First-principles data

We ran r2SCAN+rVV10 on a C atom (in C12H29HfN3; bonded to 3 H and C; one of 6 alike) of the adsorbed product of the step O-Hf(NEt2)3* + H → O-Hf(NEt2)2(NEtCHMe)* + H2 (earlier: Hf(NEt2)4 binds at O-H and loses NEt2 as HNEt2) on α-cristobalite SiO2(101) with 4.9 single silanols per nm² (coverage 0.61 per nm²) (remark: the product may have lower forms) and found that its bonded C–H distance is 1.09 angstrom, its bond distance R(C–C) is 1.52 angstrom and its height above the topmost non-hydrogen atom of the adsorbate-free surface is 1.5 angstrom.